Calculated properties

| crystal | space group | lab value | functional | formation energy [eV per atom] |
|---|---|---|---|---|
| AuO6Ru2Y | #41 | - | r²SCAN | -1.62 |
| boron trioxide | #9 | B2O3 (amorphous): formation enthalpy = -1254.5 kJ/mol (298 K) | r2SCAN+rVV10 | -2.52 |
| Cr2Li2Se5Sr | #1 | - | r²SCAN | -1.34 |
| BaGe2NbN5 | P212121 | - | r²SCAN | -0.70 |
| vanadium antimonate | #109 | - | r2SCAN+U | -2.09 |
| AlMo3O6 | #176 | - | r²SCAN | -1.90 |
| Nb2Mo2Mn8InAlSn2 | P4/mmm | - | r2SCAN+rVV10 | -0.08 |
| FeHLaSi | #129 | - | GGA-PBEsol | -0.65 |
| MoS8W | #1 | - | r2SCAN+rVV10 | -0.55 |
| Zn4As2Se | C2 | - | r2SCAN+rVV10 | -0.36 |
| SrMgFe2 | Immm | - | r²SCAN | 0.17 |
| Ba2Cl4K2S | #6 | - | r²SCAN | -2.48 |
| NbO5V | #82 | - | r²SCAN | -2.68 |
| F2NbSe | #2 | - | r2SCAN+rVV10 | -2.41 |
| Ca3WInAs5 | Cm | - | r²SCAN | -0.76 |
| Fe3InN | #221 | - | r²SCAN | 0.01 |
| Mn2V5Zn3 | #123 | - | r²SCAN | -0.04 |
| Cs2PtHg | P-3m1 | - | r²SCAN | -0.26 |
| Al2O5Si | #15 | Al2O5Si (phase not stated): formation enthalpy = -619.5 kcal/mol (298 K) | r²SCAN | -3.17 |
| MgSO3·5H2O | #8 | - | r2SCAN+rVV10 | -1.31 |
| NiO5SiTi | #12 | - | r2SCAN+U | -2.69 |
| GaSbSe5Sn | #186 | - | r2SCAN+rVV10 | -0.37 |
| Ag3HfInO5 | #162 | - | r²SCAN | -1.66 |
| Nb5Fe4Pd | C2/m | - | GGA-PBEsol | -0.13 |